Simulation summary

| formula | space group | theory | density of electronic states g(E) within roughly 0.2 eV on either side of the Fermi level [states/eV per atom] |
|---|---|---|---|
| AlC₂GaMo₄ | P6̄m2, No. 187 | optB88-vdW | 0.553 |